Computed values

| Compound | Symmetry | Functional | Result |
|---|---|---|---|
| ordered Sr0.2Ca0.8Ag | P4/mmm, #123 | r²SCAN | elastic constant (C11) 55.8 GPa; elastic constant (C12) 29.3 GPa; elastic constant (C13) 29.8 GPa; elastic constant (C33) 56.3 GPa; elastic constant (C44) 18.2 GPa; elastic constant (C66) 16.5 GPa |
| Y2IrCu | P21/m | r²SCAN | states at the Fermi level 0.77 per eV per atom |